Simulation summary

According to DFT (r2SCAN), Sc4NiIn3 (P4/mmm) has a d ln μ/d ln V of the magnetic moment μ of 1.10 and a modulus of hydrostatic compression of 78.9 GPa.
According to DFT (r2SCAN), Pr3SbO7 (Cmcm, #63) has a compression modulus of 137 GPa.
At the r2SCAN+rVV10 level, CsRb2HTe (P4/mmm, #123) shows a volume of 36.1 Å³/atom.
At the DFT (r2SCAN) level, Cr2Ni9Rh (P4/mmm) shows an average QTAIM charge of Cr of 0.82 e, an average QTAIM charge of Ni of -0.15 e and an average QTAIM charge of Rh of -0.29 e.
According to r2SCAN+rVV10, Cs2Bi2PuS6 (C2/m) has a number of electrons in occupied 5p states per Cs atom of 6.0, a band center ε_5p − E_VBM of occupied Cs states of -8.24 eV, a number of electrons in occupied 6s states per Bi atom of 2.0, a band center ε_6s − E_VBM of occupied Bi states of -9.62 eV, a number of electrons in occupied 6p states per Bi atom of 2.1 and a number of electrons in occupied 6d states per Pu atom of 2.4.
According to r2SCAN+rVV10, C7H4BrN (P2_1/c, #14) has an n-type DOS effective mass of 3.5 m0, a N_C (300 K) of 1.7e+20 cm⁻³, a CB1–CB2 separation of 0.00 eV, a valence-band hole effective mass of 15 m0, a hole density-of-states effective mass of 14 m0 and an effective DOS N_v (T = 300 K) of 1.3e+21 cm⁻³.
According to r2SCAN+SOC, Fr3AgF4 (Immm, #71) has a spin-orbit-induced spin splitting in the valence band of 0.00 meV, an α (VB spin splitting) of 0.00 eV Å, an energy separation of the spin-split conduction bands of 0.00 meV and a SOC-induced spin-splitting parameter α (conduction band) of 0.00 eV Å.
According to r2SCAN+rVV10, CsIn2Br3 (Pmc2_1, #26) has a band center ε_4p − E_VBM of occupied Br states of -2.66 eV.
At the DFT (r2SCAN) level, SrCu(TeO3)2 (C2/c, #15) shows a formation enthalpy of -1.51 eV atom⁻¹.
At the DFT (r2SCAN) level, Ce3Si2S8Cl (C2/c, #15) shows a net magnetic moment μ of 0.00 μB per atom.
According to r2SCAN+U+rVV10, Cr2VI6 (C2/m, #12) has a hole effective mass at 20° from the normal to the bc plane of 0.57 m0, a m_h* (∥ b) of 2.1 m0 and an effective mass of holes at 20° to the c-axis of 4.0 m0.
At the DFT (r2SCAN) level, CaPa2F11 (Ibam, #72) shows an avg. Bader vol. (Ca) of 11.8 Å³, an avg. Bader vol. (Pa) of 16.3 Å³ and an avg. Bader vol. (F) of 16.0 Å³.
According to r2SCAN+U shifted to the HSE06 gap, Sr3Ti5O12 (C2/c) has a refractive index at 589 nm for light polarized along c of 2.09, a n(589 nm) for E ⊥ bc of 2.11 and a refractive index n_b at 589 nm of 2.13.
According to r2SCAN shifted to the HSE06 gap, AgAs2 (P2_1/c, #14) has a calculated absorption onset energy minus bandgap of 0.37 eV, a direct absorption onset at α = 10 μm⁻¹ of 1.44 eV, an α_dir(589 nm) of 27 per μm and a η_max of an ideal 0.5 μm thick solar cell (direct transitions only) of 22.2 %.
At the DFT (r2SCAN) level, TaMnCo (Imma, #74) shows an imaginary part of the interband dielectric function at 3 eV of 19 and an imaginary part of the interband dielectric function at 5 eV of 11.
According to r2SCAN shifted to the HSE06 gap, La13Gd3O24 (P1, #1) has a static index of refraction (electronic only) of 1.95, a high-frequency dielectric constant ε_∞ of 3.79, an optical constant n at 589 nm of 1.98, a long-wavelength birefringence of 0.001, a 589 nm birefringence of 0.002 and a V-number of 37.